At the harmonic transition-state theory on optB88-vdW//rev-vdW-DF2 level, the reaction Cu(iPr-amd)* → Cu* + iPr-amd* on Al-terminated θ-CuAl2(001) precovered with 21.9 Cu per nm² (1.83 nm² cell, iPr-amd: N,N'-diisopropylacetamidinate) (remark: the same calculation in rev-vdW-DF2 missed its lab check on clean surfaces' barriers; the saddle has no imaginary mode on a rigid slab; the surface itself rearranges; counts from the reactant's rearranged layer; the layer is metastable; may be too fast, as any rise to the separated fragments isn't counted) shows a log10 of the reactive uptake coefficient per gas-surface collision at T = 300 °C of 0.0. At the harmonic transition-state theory on optB88-vdW//rev-vdW-DF2 level, MoCl4* → MoCl3* + Cl* on Mo(110) with 8.0 × 10¹⁴ Cl atoms/cm² present beforehand (supercell area of 1.12 nm²) (remark: the same calculation in rev-vdW-DF2 missed its lab check on clean surfaces' barriers; the barrier may be far too high, as the path may not begin at the reactant's lowest pose; any barrier to entering the layer is left out; may be too fast, as any rise to the separated fragments isn't counted) shows a common logarithm of the reaction probability per surface collision from the gas phase at 300 °C, layer blocking not included of -7.2. At the harmonic transition-state theory on RPBE//rev-vdW-DF2 level, the reaction N2H4* → 2 NH2* on Ru(0001) precovered with 11.8 O per nm² (1.02 nm² cell) (remark: the layer rearranges into a higher form than its reference, and a lower one may exist; any barrier to entering the layer is left out) shows a common logarithm of the reaction probability per surface collision from the gas phase at 300 °C, layer blocking not included of -9.4. At the harmonic transition-state theory on r2SCAN+rVV10//rev-vdW-DF2 level, the splitting of surface-bound MoOCl4 into adsorbed MoOCl3 and one chlorine adatom on the silicon-terminated (112) face of tetragonal MoSi2 precovered with 12.1 oxygen atoms per square nanometer (supercell area of 1.24 nm²) (remark: the same calculation in rev-vdW-DF2 missed its lab check on clean surfaces' barriers; the layer has a lower arrangement that the search missed; the surface itself rearranges; may include a further rebuilding of the surface; any barrier to entering the layer is left out) shows a common logarithm of the reaction probability per surface collision from the gas phase at 300 °C, layer blocking not included of 0.0. At the harmonic transition-state theory on optB88-vdW//rev-vdW-DF2 level, the reaction Ir(MeCp)(chd)* → Ir(cyclo[CH2CHCHCHCHCH])(MeCp)* + H* on Ir(111) precovered with 1.2 (MeCp) per nm² (1.61 nm² cell, chd: 1,3-cyclohexadiene) (remark: the same calculation in rev-vdW-DF2 missed its lab check on clean surfaces' barriers; any barrier to entering the layer is left out; may be too fast, as any rise to the separated fragments isn't counted) shows a common logarithm of the reaction probability per surface collision from the gas phase at 300 °C, layer blocking not included of -0.5. According to harmonic transition-state theory on RPBE//rev-vdW-DF2, the reaction Rh(cod)(Cp)* → Rh(cyclo[CCHCHCHCH])(cod)* + H* on Rh(111) precovered with 10.2 H per nm² (1.57 nm² cell, cod: 1,5-cyclooctadiene) (remark: the barrier may be too high, as the path starts above the reactants' lowest state; any barrier to entering the layer is left out; may be too fast, as any rise to the separated fragments isn't counted) has a common logarithm of the reaction probability per surface collision from the gas phase at 300 °C, layer blocking not included of -12.2. At the harmonic transition-state theory on RPBE//rev-vdW-DF2 level, the surface reaction AlH(CH3)2_ads → AlH(CH3)_ads + CH3_ads at the Al/Rh-terminated (110) surface of RhAl (remark: only an estimate, as no saddle converged) shows a log10 of the reactive uptake coefficient per gas-surface collision at T = 300 °C of 0.0. At the harmonic transition-state theory on optB88-vdW//rev-vdW-DF2 level, the reaction Ni(tmeda)Cl2* → Ni(CH3N(CH3)CH2CHN(CH3)CH3)Cl2* + H* on Al/Ni-terminated NiAl(110) precovered with 12.2 Al per nm² (1.64 nm² cell, tmeda: tetramethylethylenediamine) (remark: the same calculation in rev-vdW-DF2 missed its lab check on clean surfaces' barriers; the surface itself rearranges; only an estimate, as no saddle converged; may be too fast, as any rise to the separated fragments isn't counted) shows a log10 of the reactive uptake coefficient per gas-surface collision at T = 300 °C of 0.0.